When the gas-phase reaction ZrEtCl3 → ZrHCl3 + C2H4 is calculated with PBE0-D3(BJ) (remark: not checked against measurements), the reaction enthalpy at 298 K is 155.5 kJ/mol and the reaction entropy at 298 K and 1 bar is 138 J/(mol K).

When the gas-phase dissociation AlBr3(py) → AlBr3 + pyridine (py: pyridine) is calculated with B2GP-PLYP-D3(BJ)//ωB97X-D3(BJ) (remark: not checked against measurements), the bond dissociation energy at 0 K is 1.77 eV.